Calcium on the lanthanum site in barium lanthanum zinc sulfide (BaLa<sub>2</sub>ZnS<sub>5</sub>) (space group I4/mcm) (sublattice concentration 1/8) was studied in r²SCAN+D3(BJ), where its substitution energy equals 2.44 eV. Germanium on the aluminum site in Mo-Al compound MoAl (space group Fd-3m) (sublattice concentration 1/16) was studied in HSE06, where its substitution energy equals 1.16 eV. Tin on the antimony site in AlHf<sub>4</sub>C<sub>2</sub>Sb (space group P-6m2) (sublattice concentration 1/4) was studied in mBEEF (remark: doubtful: it includes the strain energy of another functional's geometry), where its substitution energy equals -0.07 eV. Within rMS-RPBEl, chromium on the gold site in A15 AuTa<sub>3</sub> (sublattice concentration 1/8) (remark: doubtful: it includes the strain energy of another functional's geometry) is found to have a substitution energy of -0.01 eV. Within HSE06, Zr substituting for Sr in Sr2SnO4 (space group Cmce) (1 in 8) is found to have a substitution energy of 0.39 eV. Co substituting for V in MgV2O4 (space group I41/amd) (1 in 8) was studied in HSE06 (remark: doubtful: it includes the strain energy of another functional's geometry), where its substitution energy equals 3.07 eV. Gallium on the platinum site (next to 3 Pt and 3 Te) in mitrofanovite Pt<sub>3</sub>Te<sub>4</sub> (sublattice concentration 1/12) was studied in HSE06 (remark: doubtful: it includes the strain energy of another functional's geometry), where its substitution energy equals 1.02 eV. S substituting for Se (site 2 of 6) in MgCd2Se3 (space group Cm) (1 in 12) was studied in MACE-MPA-0 (machine-learned potential), where its substitution energy equals -0.05 eV. Silver on the copper site in CuBC<sub>4</sub>N<sub>4</sub> (space group P-43m) (sublattice concentration 1/4) was studied in PBEsol, where its substitution energy equals 1.05 eV. Within MACE-MPA-0 (machine-learned potential), carbon on the nitrogen site in Al<sub>2</sub>NP (space group Pmc2<sub>1</sub>) (sublattice concentration 1/16) is found to have a substitution energy of 2.75 eV. Germanium on the aluminum site in lead aluminum tantalum oxide (Pb<sub>2</sub>AlTaO<sub>6</sub>) (space group R-3) (sublattice concentration 1/4) was studied in r²SCAN, where its substitution energy equals 6.17 eV. Within PET-OMAD-S (machine-learned potential), zinc on the aluminum site in Zr-Cu-Al compound ZrCuAl<sub>2</sub> (space group P4/mmm) (sublattice concentration 1/16) is found to have a substitution energy of 0.56 eV. Within PBEsol+D3(BJ), tin on the boron site in chalcopyrite CuBS<sub>2</sub> (sublattice concentration 1/8) (remark: doubtful: it includes the strain energy of another functional's geometry) is found to have a substitution energy of 2.40 eV. Within LDA, chlorine on the oxygen site (site 3 of 4) in Ruddlesden–Popper Mn<sub>2</sub>Ca<sub>3</sub>O<sub>7</sub> (space group Cmc2<sub>1</sub>) (sublattice concentration 1/28) (remark: not the ground state; doubtful: it includes the strain energy of another functional's geometry) is found to have a substitution energy of 3.31 eV. Bismuth on the germanium site (site 3 of 6) in Ge<sub>6</sub>Si<sub>3</sub>C (space group Cm) (sublattice concentration 1/18) was studied in r²SCAN, where its substitution energy equals 1.95 eV. Arsenic on the selenium site in Pt<sub>3</sub>Nb<sub>2</sub>S<sub>8</sub>Se<sub>2</sub> (space group P-3m1) (sublattice concentration 1/6) was studied in HSE06+D3(BJ), where its substitution energy equals 0.82 eV.